Simulation summary

Formula; Case; Functional; Remark; Result
amorphous InGaZnO4 of low density (5.24 g/cm³); "O atom (neighbours Ga at 1.89 Å (which has 4 O), Ga at 2.00 Å (3 O), In at 2.16 Å (5 O); 2.86 Å from the defect) at an O vacancy (charge 0; the missing O was bonded to 1 Ga and 2 Zn; nearest metals Ga at 1.4 Å, Zn at 1.6 Å, Zn at 2.4 Å, Zn at 3.2 Å and In at 3.5 Å), 1 eV broadening, energy scale calibrated to ZnO's measured peak"; r²SCAN with a full core hole; "not checked against measurements; a learned potential made the glass"; "peak cross-section of the O K-edge absorption (1st of 3 peaks) 1.11 Mb; peak cross-section of the O K-edge absorption (2nd of 3 peaks) 0.78 Mb; peak cross-section of the O K-edge absorption (3rd of 3 peaks) 0.71 Mb"
glassy Ga2O3; "O atom (of a hydroxyl; neighbours Ga at 1.90 Å (which has 4 O), Ga at 2.15 Å (5 O); H at 0.970 Å; 0.97 Å from the defect) at interstitial H (charge +1; as a hydroxyl; nearest metals Ga at 2.4 Å, Ga at 2.6 Å, Ga at 2.6 Å, Ga at 3.1 Å and Ga at 3.4 Å), 1 eV broadening, energy scale calibrated to ZnO's measured peak"; r²SCAN with half a core hole; "not checked against measurements; a learned potential made the glass; includes a lasting rearrangement of the glass"; "peak cross-section of the O K-edge absorption (1st of 2 peaks) 1.63 Mb; peak cross-section of the O K-edge absorption (2nd of 2 peaks) 1.36 Mb"
amorphous In-Ga-Zn oxide (In:Ga:Zn = 4:2:3); "O atom (neighbours Ga at 1.79 Å (which has 4 O), Zn at 2.03 Å (4 O), In at 2.06 Å (5 O); 2.32 Å from the defect) at an O vacancy (charge +2; the missing O was bonded to 2 In, 1 Ga and 1 Zn; nearest metals Ga at 2.1 Å, In at 2.4 Å, In at 2.5 Å, Zn at 2.7 Å and In at 3.0 Å), 1 eV broadening, energy scale calibrated to ZnO's measured peak"; LAK with a full core hole on r²SCAN geometries; "not checked against measurements; a learned potential made the glass"; "peak cross-section of the O K-edge absorption (1st of 3 peaks) 1.14 Mb; peak cross-section of the O K-edge absorption (2nd of 3 peaks) 0.52 Mb; peak cross-section of the O K-edge absorption (3rd of 3 peaks) 0.43 Mb"
glassy In2O3; O atom (neighbours In at 2.09 Å (which has 6 O), In at 2.15 Å (5 O), In at 2.17 Å (5 O), In at 2.22 Å (6 O)), defect-free, quenched sample 4, 1 eV broadening, energy scale calibrated to ZnO's measured peak; r²SCAN with a full core hole; "not checked against measurements; a learned potential made the glass"; "peak cross-section of the O K-edge absorption (1st of 3 peaks) 0.77 Mb; peak cross-section of the O K-edge absorption (2nd of 3 peaks) 0.77 Mb; peak cross-section of the O K-edge absorption (3rd of 3 peaks) 0.89 Mb"
In-Ga-Zn oxide (amorphous, 2:1:1 metal atomic ratio); O atom (neighbours Ga at 1.88 Å (which has 5 O), Zn at 1.95 Å (5 O), In at 2.06 Å (5 O)), defect-free, quenched sample 2, 1 eV broadening, energy scale calibrated to ZnO's measured peak; r²SCAN with half a core hole; "not checked against measurements; a learned potential made the glass"; "peak cross-section of the O K-edge absorption (1st of 2 peaks) 1.16 Mb; peak cross-section of the O K-edge absorption (2nd of 2 peaks) 0.83 Mb"
In-Ga-Zn oxide (amorphous, 1:2:1 metal atomic ratio); mean spectrum of 8 random O atoms, defect-free, quenched sample 2, 1 eV broadening, energy scale calibrated to ZnO's measured peak; r²SCAN with a full core hole; "not checked against measurements; a learned potential made the glass"; "peak cross-section of the O K-edge absorption (1st of 2 peaks) 0.90 Mb; peak cross-section of the O K-edge absorption (2nd of 2 peaks) 0.84 Mb"
In-Ga-Zn oxide (amorphous, 1:3:2 metal atomic ratio); mean spectrum of 32 random O atoms, defect-free, 1 eV broadening, energy scale calibrated to ZnO's measured peak; LAK with a full core hole on r²SCAN geometries; "not checked against measurements; a learned potential made the glass"; peak cross-section of the O K-edge absorption (the only peak) 0.98 Mb
In-Ga-Zn oxide (amorphous, 3:1:1 metal atomic ratio); O atom (neighbours In at 2.24 Å (which has 6 O), In at 2.28 Å (5 O), In at 2.32 Å (6 O), Zn at 2.32 Å (5 O), In at 2.38 Å (6 O)), defect-free, quenched sample 3, 1 eV broadening, energy scale calibrated to ZnO's measured peak; r²SCAN with half a core hole; "not checked against measurements; a learned potential made the glass"; "peak cross-section of the O K-edge absorption (1st of 2 peaks) 1.10 Mb; peak cross-section of the O K-edge absorption (2nd of 2 peaks) 1.12 Mb"
amorphous ternary oxide containing indium and gallium in a mole ratio of 1 to 1; "O atom (of a hydroxyl; neighbours Ga at 1.88 Å (which has 4 O), Ga at 2.12 Å (5 O), In at 2.39 Å (6 O); H at 0.999 Å; 1.0 Å from the defect) at interstitial H (charge +1; as a hydroxyl; nearest metals Ga at 2.3 Å, Ga at 2.3 Å, Ga at 2.5 Å, Ga at 2.9 Å and In at 3.2 Å), 1 eV broadening, energy scale calibrated to ZnO's measured peak"; r²SCAN with a full core hole; "not checked against measurements; a learned potential made the glass"; "peak cross-section of the O K-edge absorption (1st of 3 peaks) 0.79 Mb; peak cross-section of the O K-edge absorption (2nd of 3 peaks) 1.35 Mb; peak cross-section of the O K-edge absorption (3rd of 3 peaks) 1.23 Mb"
amorphous In-Ga-Zn oxide (In:Ga:Zn = 2:2:1); O atom (neighbours Ga at 1.88 Å (which has 4 O), In at 2.08 Å (4 O), In at 2.15 Å (6 O), In at 2.40 Å (6 O)), defect-free, quenched sample 3, 1 eV broadening, energy scale calibrated to ZnO's measured peak; r²SCAN with half a core hole; "not checked against measurements; a learned potential made the glass"; "peak cross-section of the O K-edge absorption (1st of 2 peaks) 0.90 Mb; peak cross-section of the O K-edge absorption (2nd of 2 peaks) 1.45 Mb"
In-Ga-Zn oxide (amorphous, 1:1:2 metal atomic ratio); "O atom (of a hydroxyl; neighbours Ga at 1.97 Å (which has 5 O), Zn at 2.10 Å (4 O), Zn at 2.21 Å (4 O); H at 0.971 Å; 0.97 Å from the defect) at interstitial H (charge +1; as a hydroxyl; nearest metals Ga at 2.3 Å, Zn at 2.4 Å, Zn at 2.5 Å, Zn at 2.6 Å and In at 3.1 Å), 1 eV broadening, energy scale calibrated to ZnO's measured peak"; r²SCAN with a full core hole; "not checked against measurements; a learned potential made the glass"; "peak cross-section of the O K-edge absorption (1st of 3 peaks) 1.55 Mb; peak cross-section of the O K-edge absorption (2nd of 3 peaks) 0.82 Mb; peak cross-section of the O K-edge absorption (3rd of 3 peaks) 0.76 Mb"
amorphous In-Ga-Zn oxide (In:Ga:Zn = 10:1:1); O atom (neighbours In at 2.13 Å (which has 5 O), In at 2.14 Å (5 O), In at 2.16 Å (5 O), In at 2.22 Å (6 O)), defect-free, quenched sample 3, rearranged to a lower form, 1 eV broadening, energy scale calibrated to ZnO's measured peak; r²SCAN with a full core hole; "not checked against measurements; a learned potential made the glass"; "peak cross-section of the O K-edge absorption (1st of 4 peaks) 0.99 Mb; peak cross-section of the O K-edge absorption (2nd of 4 peaks) 0.68 Mb; peak cross-section of the O K-edge absorption (3rd of 4 peaks) 0.65 Mb; peak cross-section of the O K-edge absorption (4th of 4 peaks) 0.44 Mb"
amorphous ternary oxide containing indium and zinc in a mole ratio of 1 to 1; O atom (neighbours Zn at 1.95 Å (which has 5 O), Zn at 2.02 Å (4 O), In at 2.16 Å (4 O), In at 2.17 Å (5 O)), defect-free, quenched sample 2, 1 eV broadening, energy scale calibrated to ZnO's measured peak; r²SCAN with half a core hole; "not checked against measurements; a learned potential made the glass"; "peak cross-section of the O K-edge absorption (1st of 3 peaks) 0.80 Mb; peak cross-section of the O K-edge absorption (2nd of 3 peaks) 1.23 Mb; peak cross-section of the O K-edge absorption (3rd of 3 peaks) 0.50 Mb"
In-Ga-Zn oxide (amorphous, 1:1:4 metal atomic ratio); "O atom (neighbours Zn at 1.95 Å (which has 4 O), Zn at 1.97 Å (3 O), Zn at 2.00 Å (4 O), In at 2.30 Å (5 O); 1.88 Å from the defect) at an O vacancy (charge +2; the missing O was bonded to 1 In and 3 Zn; nearest metals In at 2.0 Å, Zn at 2.4 Å, Zn at 2.4 Å, Zn at 2.5 Å and Zn at 3.1 Å), 1 eV broadening, energy scale calibrated to ZnO's measured peak"; LAK with a full core hole on r²SCAN geometries; "not checked against measurements; a learned potential made the glass"; "peak cross-section of the O K-edge absorption (1st of 4 peaks) 1.09 Mb; peak cross-section of the O K-edge absorption (2nd of 4 peaks) 0.74 Mb; peak cross-section of the O K-edge absorption (3rd of 4 peaks) 0.52 Mb; peak cross-section of the O K-edge absorption (4th of 4 peaks) 0.50 Mb"
In-Ga-Zn oxide (amorphous, 3:1:2 metal atomic ratio); "O atom (neighbours Ga at 1.87 Å (which has 4 O), Zn at 1.98 Å (4 O), Zn at 1.99 Å (4 O), In at 2.54 Å (4 O); 3.35 Å from the defect) at an O vacancy (charge 0; the missing O was bonded to 2 In and 1 Ga; nearest metals Ga at 1.5 Å, In at 1.8 Å, In at 2.5 Å, Ga at 3.4 Å and Zn at 3.5 Å), 1 eV broadening, energy scale calibrated to ZnO's measured peak"; r²SCAN with half a core hole; "not checked against measurements; a learned potential made the glass"; "peak cross-section of the O K-edge absorption (1st of 2 peaks) 1.55 Mb; peak cross-section of the O K-edge absorption (2nd of 2 peaks) 0.45 Mb"
amorphous In-Ga-Zn oxide (In:Ga:Zn = 5:1:3); "O atom (of a hydroxyl; neighbours In at 2.19 Å (which has 6 O), In at 2.21 Å (6 O), In at 2.44 Å (6 O); H at 0.966 Å; 0.97 Å from the defect) at interstitial H (charge +1; as a hydroxyl; nearest metals Zn at 2.3 Å, In at 2.6 Å, In at 2.7 Å, In at 2.7 Å and Zn at 3.0 Å), 1 eV broadening, energy scale calibrated to ZnO's measured peak"; r²SCAN with a full core hole; "not checked against measurements; a learned potential made the glass"; "peak cross-section of the O K-edge absorption (1st of 3 peaks) 1.45 Mb; peak cross-section of the O K-edge absorption (2nd of 3 peaks) 0.75 Mb; peak cross-section of the O K-edge absorption (3rd of 3 peaks) 0.64 Mb"